Computed values

Pnma Ir3Si4(100) on a Pm-3m LaMg(100) substrate | r²SCAN+rVV10 | work of separation: 3.20 J m⁻² | closest atomic contact across the interface: 2.80 Å | contact potential difference (CPD): 2.38 eV
Fm-3m LaN(100) on F-43m SiGe(110) | r²SCAN+rVV10 with HSE06 band edges | hole barrier from the film into the substrate: -0.853 eV | electron barrier from the substrate into the film: -1.22 eV